First-principles data

Formula; Space group; Theory; Remark; Result
FeI3; #227; r2SCAN+U+rVV10; -; "energy gain ΔE of the lowest spin order identified, collinear or noncollinear, vs. the candidate's own order 0.0 meV per magnetic atom; energy gain of noncollinear order at fixed geometry 1.8 meV per magnetic atom; stabilisation energy of non-collinear magnetic order with respect to the lowest-energy collinear order 0.0 meV per magnetic atom; energy gain of noncoplanar order over the lowest coplanar or collinear state 0.0 meV per magnetic atom; EFM − E_min (minimum over collinear and non-collinear orders) 110 meV per magnetic atom; μ₀M (noncollinearity allowed) 0.00 T"
Hf4Fe7Co; #189; r²SCAN; -; bulk elastic modulus 152 GPa
Y4CoSi2; #12; r²SCAN; -; heat of formation -0.57 eV/atom
Mg3ScN3; I4132; r²SCAN; -; "volumetric mass density 2.99 g/cm^3; energy relative to competing phases 188 meV per atom; cohesive energy Ec 4.45 eV/atom"
GaVO3; #161; r2SCAN+U; -; "elastic shear modulus 63.9 GPa; elastic modulus (E) 175 GPa"
Mo2O5; C2/c; PBE0; -; "theoretical Eg (direct) 2.06 eV; volumetric mass density 4.29 g/cm^3"
LaTa2NbN6; #14; r2SCAN+rVV10; -; net magnetization 0.00 Bohr magnetons per atom
YCu3O6; #88; r²SCAN; -; volume 11.3 Å³ per atom
YBiCo2Se5; #11; r2SCAN+rVV10; -; volume 25.4 Å³ per atom
Sc2Tc2O7; Fd-3m; HSE06; -; "theoretical Eg (direct) 2.66 eV; theoretical band gap including spin-orbit coupling 2.65 eV"
ScSbF6; Pnma; r2SCAN+rVV10; -; "volumetric mass density 4.49 g/cm^3; energy relative to competing phases 10 meV per atom; cohesive energy Ec 4.93 eV/atom"
MnPoO3; #62; r2SCAN+U; -; net magnetization 0.00 Bohr magnetons per atom
AcSbS3; #33; r2SCAN+rVV10; -; volume 25.1 Å³ per atom
Hf6V2Ge; #140; r²SCAN; -; net magnetization 0.00 Bohr magnetons per atom
Au2TaF3; #11; r²SCAN; -; heat of formation -2.05 eV/atom
K2CuMn2(SH)S3; Pmc21; a study of an altermagnet's splitting in HSE06 (with r2SCAN's k-mesh correction); from a coarse k-mesh; HSE06 mean altermagnetic band splitting 0.075 eV
MgFeAlS4; #156; r2SCAN+rVV10; -; "maximum atomic magnetic moment μ_max 3.43 μB; μ0M 0.00 T; FM stabilisation energy against the most favourable competing order -353.7 meV per magnetic atom"
CrHfTiO7; P-1; r2SCAN+rVV10; -; "volumetric mass density 4.92 g/cm^3; energy relative to competing phases 9 meV per atom; cohesive energy Ec 6.37 eV/atom"
TiTa2AgZnSn2Ge; I4; r²SCAN; the magnetic order is undecided; "maximum atomic magnetic moment μ_max 0.57 μB; μ0M 0.01 T; spin polarization ratio at the Fermi energy (absolute value) 2 %; FM stabilisation energy against the most favourable competing order 0.0 meV per magnetic atom"
CoPtGa2Te6; P-3m1; r2SCAN+rVV10; -; "volumetric mass density 7.28 g/cm^3; energy relative to competing phases 42 meV per atom; cohesive energy Ec 3.54 eV/atom; density of states at the Fermi level 0.24 per eV per atom"
TaMoN; P4/nmm; r²SCAN; -; net magnetization 0.00 Bohr magnetons per atom
Hf2Mn3Si; #194; r²SCAN; -; "elastic shear modulus 104 GPa; elastic modulus (E) 238 GPa"
RuIrTeO6; P21/c; r2SCAN+rVV10; -; net magnetization 0.00 Bohr magnetons per atom
VO; #166; HSE06; -; net magnetization 0.00 Bohr magnetons per atom